{"compound": "Sr2BN2F", "space_group": "Pnma", "system": "fluorine on the nitrogen site, Wyckoff position 4c at (0.32, 0.25, 0.73), growth conditions giving the defect its lowest formation energy", "method": "r2SCAN with HSE06 band edges", "remark": "further charges may be stable", "defect formation enthalpy with the Fermi energy at midgap [eV]": 1.71}
{"compound": "PtSm2BaO5", "space_group": "P4/mbm", "system": "oxygen monovacancy, 2b lattice site, (x, y, z) = (0, 0, 0.5), growth limit where this defect forms most easily", "method": "r2SCAN with HSE06 band edges", "remark": "further charges may be stable", "defect formation enthalpy with the Fermi energy at midgap [eV]": 2.17}
{"compound": "CdHgS2", "space_group": "Pna21", "system": "mercury monovacancy, Δμ at the growth limit of lowest defect ΔHf", "method": "r2SCAN+rVV10 with HSE06 band edges", "remark": "further charges may be stable", "defect formation enthalpy with the Fermi energy at midgap [eV]": 2.01}
{"compound": "Bi2ZnBa2", "space_group": "Ibam", "system": "aluminum-for-zinc substitution, Δμ at the growth limit of lowest defect ΔHf", "method": "r2SCAN+rVV10 with HSE06 band edges", "defect formation enthalpy with the Fermi energy at midgap [eV]": 0.28}